Simulation summary

Calculations on orthorhombic SrPt5Au7 [Imm2, #44] with r²SCAN yield an imaginary part of the interband dielectric function at 3 eV of 11 and an imaginary part of the interband dielectric function at 5 eV of 5.8.
Calculations on monoclinic AgTe [C2/m, #12] with r2SCAN+rVV10 yield an imaginary part of the interband dielectric function at 0.5 eV of 22, an imaginary part of the interband dielectric function at 0.75 eV of 9.3, an imaginary part of the interband dielectric function at 1 eV of 5.1, an imaginary part of the interband dielectric function at 1.25 eV of 3.9, an imaginary part of the interband dielectric function at 1.5 eV of 2.9 and an imaginary part of the interband dielectric function at 2 eV of 3.4.
With r²SCAN, we obtain for MgHfPt [P4/nmm] an imaginary part of the interband dielectric function at 3 eV of 9.7 and an imaginary part of the interband dielectric function at 5 eV of 8.6.
Calculations on orthorhombic Sr2PtZn [Amm2, #38] with r²SCAN yield an imaginary part of the interband dielectric function at 3 eV of 5.7 and an imaginary part of the interband dielectric function at 5 eV of 2.7.
Calculations on MgNi5Zn4 [P4/mmm] with r²SCAN yield an imaginary part of the interband dielectric function at 0.5 eV of 47, an imaginary part of the interband dielectric function at 0.75 eV of 31, an imaginary part of the interband dielectric function at 1 eV of 26, an imaginary part of the interband dielectric function at 1.25 eV of 23, an imaginary part of the interband dielectric function at 1.5 eV of 20 and an imaginary part of the interband dielectric function at 2 eV of 13.
With r²SCAN, we obtain for Sc2Fe3Co [P63/mmc] an imaginary part of the interband dielectric function at 3 eV of 15 and an imaginary part of the interband dielectric function at 5 eV of 8.0.
With r2SCAN+rVV10, we obtain for orthorhombic SrRhBi3 [Pmn21, #31] an imaginary part of the interband dielectric function at 0.5 eV of 54, an imaginary part of the interband dielectric function at 0.75 eV of 37, an imaginary part of the interband dielectric function at 1 eV of 28, an imaginary part of the interband dielectric function at 1.25 eV of 24, an imaginary part of the interband dielectric function at 1.5 eV of 24 and an imaginary part of the interband dielectric function at 2 eV of 20.
With r²SCAN, we obtain for CrB-type NdPt an imaginary part of the interband dielectric function at 0.5 eV of 32, an imaginary part of the interband dielectric function at 0.75 eV of 26, an imaginary part of the interband dielectric function at 1 eV of 14, an imaginary part of the interband dielectric function at 1.25 eV of 11, an imaginary part of the interband dielectric function at 1.5 eV of 10 and an imaginary part of the interband dielectric function at 2 eV of 13.
Calculations on monoclinic V3WCr [C2/m, #12] with r²SCAN yield an imaginary part of the interband dielectric function at 3 eV of 23 and an imaginary part of the interband dielectric function at 5 eV of 13.
With r²SCAN, we obtain for Ti4TaC5 [I4/m] an imaginary part of the interband dielectric function at 3 eV of 19 and an imaginary part of the interband dielectric function at 5 eV of 11.
With r²SCAN, we obtain for tetragonal La2Ni3AgSb4 [P-4m2, #115] an imaginary part of the interband dielectric function at 0.5 eV of 58, an imaginary part of the interband dielectric function at 0.75 eV of 41, an imaginary part of the interband dielectric function at 1 eV of 21, an imaginary part of the interband dielectric function at 1.25 eV of 17, an imaginary part of the interband dielectric function at 1.5 eV of 20 and an imaginary part of the interband dielectric function at 2 eV of 18.
With r2SCAN+rVV10, we obtain for rhombohedral Y8Ge3PSe3 [R-3m, #166] an imaginary part of the interband dielectric function at 3 eV of 7.6 and an imaginary part of the interband dielectric function at 5 eV of 7.6.